First-principles data

tetragonal Tl2MgSnTe4 (space group I-42m)
functional: r²SCAN+rVV10
atomic volume: 32.6 Å³ per atom

2H-molybdenum(IV) selenide (space group P6_3/mmc)
functional: rev-vdW-DF2
density ρ: 6.76 g/cm^3
energy relative to the most stable decomposition products: 6 meV atom⁻¹
observed: density = 6.9806 g/cm³ (hexagonal, single crystal)

monoclinic Mg8Ti4O7N5 (space group C2/m)
functional: r2SCAN meta-GGA
smallest principal plasma frequency ħω_p: 0.01 eV
intermediate principal plasma energy normalized to the largest: 0.84
flat-surface solar absorptance: 62 %
visible light transmittance of a film 200 nm thick: 1 %
plasmonic quality factor −ε1/ε2 at 555 nm: 0.00
power reflection coefficient at 555 nm: 16 %

tetragonal Zn3Be2S5 (space group I-4m2), (118) surface plane
functional: r2SCAN meta-GGA
surface energy: 0.67 J/m2

TiSnO4 (space group I-4m2), temperature: 300
functional: HSE06 hybrid DFT
κph at 300 K along the most thermally conductive direction, from the BTE at the HSE06 level: 10.34 W/m-K
isotropic average of κl at 300 K in the absence of isotopic disorder (HSE06 Boltzmann transport calculation): 8.72 W/m-K
τ_4ph⁻¹/τ_tot⁻¹ for heat-carrying phonons at T = 300 K (HSE06, Boltzmann equation): 10.1 %
Λ at κ_cum/κL = 0.5 (HSE06 phonon BTE, 300 K): 17.9 nm
HSE06 lattice thermal conductivity in the a direction at 300 K from the phonon BTE: 10.34 W/m-K
lattice thermal conductivity along the b axis at 300 K from the Boltzmann transport equation with HSE06: 10.34 W/m-K

Sb4BO6(BO3) (space group P21)
functional: HSE06, of the electrons alone, at long wavelengths
refraction index: 1.618
linear birefringence: 0.282

rhombohedral Sc2Hf5O13 (space group R3)
functional: r2SCAN meta-GGA
atomic volume: 11.3 Å³ per atom

orthorhombic KZnH2F (space group Pnma)
functional: r2SCAN meta-GGA
magnetic moment per atom: 0.00 μ_B/atom

cubic Ni4Ga3Ge (space group Im-3m)
functional: r2SCAN meta-GGA
atomic volume: 12.0 Å³ per atom

trigonal Y2ScC2 (space group P-3m1), (0001) surface plane
functional: r²SCAN+D4
surface energy: 0.68 J/m2

orthorhombic GeOS (space group I2_12_12_1)
functional: r2SCAN meta-GGA
density ρ: 3.31 g/cm^3
energy relative to the most stable decomposition products: 92 meV atom⁻¹

double perovskite Sr2AlTaO6 (space group Fm-3m), wavelength: 589
functional: HSE06 hybrid DFT
n(589 nm, HSE06): 1.98
optical birefringence at a wavelength of 589 nm based on the HSE06 electronic structure: 0.000

HfGe4S6 (space group R3c), (11-23) surface
functional: r²SCAN+rVV10
remark: perhaps lowered by a distortion
surface energy: 0.22 J/m2

Rb4FeCrO8 (space group Cm)
functional: r²SCAN+U
enthalpy of formation: -1.72 eV atom⁻¹

orthorhombic WONI (space group Pnma)
functional: r²SCAN+rVV10
modulus of rigidity (G): 25 GPa
Young's modulus: 64 GPa

trigonal BiGeSbO6 (space group P312), gap: HSE06, wavelength: 193, period: 100, width: 30, height: 150
functional: Meep, on r²SCAN with the gap of HSE06
wire-grid polarisation extinction ratio for 193 nm light: 34.8 dB
WGP transmission T (λ = 193 nm): 26 %

monoclinic LiZr3TaN6 (space group C2)
functional: r²SCAN with the gap of HSE06, with independent particles
film extinction coefficient at 248 nm: 1.64
n (film, λ = 248 nm): 2.76

triclinic Na4WO5 (space group P-1)
functional: r2SCAN meta-GGA
modulus of rigidity (G): 39 GPa
Young's modulus: 95 GPa

ScZr2Pt2AgSn3 (space group Imm2)
functional: HSEsol
enthalpy of formation: -0.97 eV atom⁻¹

cubic ScZrPt6 (space group Fm-3m)
functional: r2SCAN meta-GGA
atomic volume: 16.0 Å³ per atom

hexagonal lithium titanium disulfide (space group P6_3/mmc)
functional: r2SCAN meta-GGA
calculated band gap: 0.18 eV

La3BeTiS7 (space group P63)
functional: r2SCAN meta-GGA
atomic volume: 22.5 Å³ per atom

hexagonal Sc3Zr3CoIn2 (space group P-62m)
functional: GGA-PBEsol
incompressibility: 86 GPa

monoclinic Ba2YGaO5 (space group P2_1/c), temperature: 300
functional: Boltzmann equation in the hybrid HSE06
average κL at 300 K (HSE06, BTE): 1.84 W/m-K
κL along the lowest-κ direction at 300 K (HSE06, BTE): 1.61 W/m-K
lattice thermal conductivity anisotropy ratio κ_max/κ_min at 300 K (BTE, HSE06): 1.30
mean relative phonon linewidth at 300 K (HSE06): 3.9 %
wave-like tunneling fraction of κL at 300 K from the Boltzmann transport equation with HSE06: 24.88 %